DFT results

Crystal & Space group & Case & Theory & Bond distance r_Zr–N (bond with the largest elongation, ε$_{tensile}$ = 27.5%) [Å] & Bond distance r_Zr–N (bond with the largest elongation, ε$_{tensile}$ = 30%) [Å] & Bond distance r_Zr–N (bond with the largest elongation, ε$_{tensile}$ = 32.5%) [Å] & Bond distance r_Zr–N (bond with the largest elongation, ε$_{tensile}$ = 35%) [Å] & Bond distance r_Zr–N (bond with the largest elongation, ε$_{tensile}$ = 37.5%) [Å] \\
\hline
ZrN (zirconium mononitride) & #225 & under [221] uniaxial tensile stress & r2SCAN & 2.576 & 2.610 & 2.647 & 2.684 & 2.721 \\